DFT results

[ωB97X-D3(BJ)] gas-phase protolysis Mo((CH3)3CN)2(N(CH3)2)2 + H2O2 → Mo((CH3)3CN)2(N(CH3)2)(OOH) + HN(CH3)2: Mo-O distance (new bond in the first product) = 1.96 Å, Mo-O Mayer bond order (new bond in the first product) = 0.97, Hirshfeld charge on the Mo in the first product = 0.76 e, H-N distance (new bond in the second product) = 1.01 Å, H-N Mayer bond order (new bond in the second product) = 0.98
[ωB97X-D3(BJ)] the gas-phase protolysis MoCp2Cl2 + HCOOH → Mo(HCOO)Cp2Cl + HCl: Mo-O distance (new bond in the first product) = 2.09 Å, Mo-O Mayer bond order (new bond in the first product) = 0.65, Hirshfeld charge on the Mo in the first product = 0.55 e, H-Cl distance (new bond in the second product) = 1.28 Å, H-Cl Mayer bond order (new bond in the second product) = 0.99
[ωB97X-D3(BJ)] protonolysis reaction MoO2(CH3O)Br(g) + CH3OH(g) → MoO2(CH3O)2(g) + HBr(g): Mo-O distance (new bond in the first product) = 1.85 Å, Mo-O Mayer bond order (new bond in the first product) = 0.89, Hirshfeld charge on the Mo in the first product = 1.00 e, H-Br distance (new bond in the second product) = 1.42 Å, H-Br Mayer bond order (new bond in the second product) = 0.99
[B3LYP-D4/C-PCM] the intermediate in the aqueous cleavage of the Mo-O bond of MoO2(OH)-OMoO2OH (a cluster model of MoO3) by HCl, 3 further explicit waters, etchant at 1 mol/L, its parts already together, a path on which the metal first binds the new group; at this point: with the bond whole and a new group other than water on the metal: Mo-O distance (bond to the leaving group) = 1.944 Å, Mo-Cl distance (new bond) = 2.400 Å, angle between the new bond and the bond to the leaving group = 155 degrees
[ωB97X-V] reactant complex of the gas-phase ligand exchange MoO2(acac)2 + BCl3 → MoO2(acac)Cl + BCl2OC(CH3)(CHC(CH3)(O)), singlet; acac: acetylacetonate: Mo-O distance (bond that the reaction breaks) = 1.94 Å, Mo-O Mayer bond order (bond that the reaction breaks) = 1.18, B-Cl distance (bond that the reaction breaks) = 1.85 Å, B-Cl Mayer bond order (bond that the reaction breaks) = 1.08, Mo-Cl distance (bond that the reaction forms) = 3.87 Å, Mo-Cl Mayer bond order (bond that the reaction forms) = 0.04